Computed values

compound & space group & system & method & remark & midgap formation energy [eV] & thermodynamically stable charge state at E$_{F}$ = E$_{VBM}$ + E$_{g}$/2 [e] \\
\hline
molybdenite (MoS$_{2}$) & P6$_{3}$/mmc & S-site Ge, using elemental reference phases for the atomic chemical potentials & rev-vdW-DF2 with HSE06 band edges & not checked against measurements & 2.75 & -1 \\